Simulation summary

Q: What does r2SCAN+rVV10 give for CaTaVO6 (P1)?
A: The lowest optical vibration is 120 cm⁻¹, the highest vibration at Γ, with the longitudinal shift is 951 cm⁻¹, the total width of the hyperbolic ranges is 668 cm⁻¹ and the lowest polar vibration is 120 cm⁻¹.

Task: estimate the HSE result for BiPO4 (C2, no. 5).
Answer: calculated least direct gap 5.07 eV

Task: estimate the time-dependent r2SCAN result for Li2Mg2S3 (R-3m, no. 166).
Answer: main peak of electron energy loss by TDDFT 17.9 eV

Task: estimate the r²SCAN result for CaCdO2 (P4/mmm, no. 123).
Answer: net magnetic moment 0.00 μB per atom

Q: What does HSE give for Li2Nd2Ti3O10 (P2_1/c, no. 14) (remark: 4f levels left out)?
A: The calculated band gap is 3.96 eV.
In experiments on Li2Nd2Ti3O10 (I4/mmm), the band gap is 3.65 eV (powder).

Task: estimate the r2SCAN+D4 result for SbCl3 (P6_3/mmc, no. 194).
Answer: density 2.92 g/cm³ and energy above competing phases 184 meV/atom
Experimentally, SbCl3 (orthorhombic, Pnma) has a density of 3.14 g/cm³ (298 K).

Task: estimate the r²SCAN result for hexagonal La2O2S.
Answer: calculated least direct gap 3.57 eV

Q: What does r2SCAN+U fit to orders, Monte Carlo give for Tl2NiMnO6 (R3, no. 146) (transition: Curie)?
A: The Curie temperature by the fit to orders is 144 K.

Task: estimate the HSE result for CuPt2S4 (P2/m, no. 10).
Answer: calculated least direct gap 1.36 eV

Task: estimate the r2SCAN+rVV10 result for Na2Pt3Se4 (Fmmm).
Answer: formation energy -0.58 eV per atom

Q: What does r2SCAN, of the electrons alone give for LiBe2AlS4 (I-4, no. 82)?
A: The refractive index is 2.132 and the birefringence is 0.010.

Task: estimate the rev-vdW-DF2 result for GaIBr4Cl4 (P1, no. 1).
Answer: net magnetic moment 0.00 μB per atom

Q: What does r²SCAN give for TlOH (P2_13, no. 198)?
A: The electronic permittivity by r2SCAN is 5.15.

Q: What does r²SCAN give for KMgVO4 (Cmcm)?
A: The formation energy is -2.61 eV per atom.

Task: estimate the r2SCAN+rVV10, averaged at 300 K result for K2Pt3Te4 (Fmmm).
Answer: mean hole mass 0.40 mₑ

Q: What does r²SCAN give for Cs2IBrF2 (I4mm)?
A: The formation energy is -1.97 eV per atom.